Computed values

a learned potential (on structures that it relaxed and DFT didn't) gives MgBa<sub>2</sub>Si<sub>2</sub>O<sub>7</sub> (No. 113) (ion: Cu, by: interstitial, directions: 1) an E<sub>m</sub> (Cu_i, lowest-barrier path, MLIP) of 0.529 eV.